{"formula": "tetragonal InGaAl2N4", "sg": "P-42m", "case": "Sn at the Ga position (SnGa), 1-in-4 doping, with +1% equibiaxial strain parallel to (001)", "xc": "PET-OMat-S (machine-learned potential)", "energy of substitution [eV]": 1.8}
{"formula": "tetragonal lanthanum niobate", "case": "Ba at the La position (BaLa), 1 out of 4", "xc": "MACE-MPA-0 (machine-learned potential)", "energy of substitution [eV]": 3.4}
{"formula": "tetragonal Al4PAs2Sb", "sg": "P-42m", "case": "Te at the P position (TeP), 1 out of 4", "xc": "PBEsol+D3(BJ)", "remark": "doubtful: it includes the strain energy of another functional's geometry", "energy of substitution [eV]": 0.9}
{"formula": "byströmite (magnesium antimonate)", "case": "Cl at the O position (ClO) (site 1 of 2), 1 out of 24", "xc": "r2SCAN+D3(BJ)-ATM", "energy of substitution [eV]": 4.5}
{"formula": "W3MoS4Se4", "sg": "P-6m2", "case": "Cl substituting for Se (next to 3 Mo), 1 in 12", "xc": "PET-OMAD-S (machine-learned potential)", "remark": "doubtful: it includes the strain energy of another functional's geometry", "energy of substitution [eV]": 0.3}
{"formula": "rhombohedral Cd2Hg2SeTe3", "sg": "R3m", "case": "Sb at the Hg position (SbHg) (next to 4 Te), 1 out of 8", "xc": "PW91", "remark": "doubtful: it includes the strain energy of another functional's geometry", "energy of substitution [eV]": 1.1}
{"formula": "tetragonal Lu2CaS4", "sg": "I4_1/amd", "case": "In at the Ca position (InCa), 1 out of 4", "xc": "BLYP+D3", "remark": "doubtful: it includes the strain energy of another functional's geometry", "energy of substitution [eV]": 3.6}
{"formula": "cubic Hf4CoIr3Sb4", "sg": "P-43m", "case": "Te at the Sb position (TeSb), 1 out of 8", "xc": "rev-vdW-DF2", "remark": "doubtful: it includes the strain energy of another functional's geometry", "energy of substitution [eV]": 1.3}